non-crystalline ZnSnO3, reaction Sn-O + H2 → Sn-H + H-O of one molecule with one Sn-O bond, lowest value found among bonds of this type | PBE0-D3(BJ) on r2SCAN+rVV10 geometries (remark: barely checked against measurements; a learned potential made the glass; probably about 0.2 eV too low, to judge by coupled cluster on molecules; the search is unsure in glasses with a metal; reducing the cations instead may be far more favourable; the molecule may have easier ways to react; the attacked bond doesn't fully break; the energy may include a settling of the glass; a higher saddle may lie on the way) | ΔE‡ (relative to the separated gas molecule and glass) 1.24 eV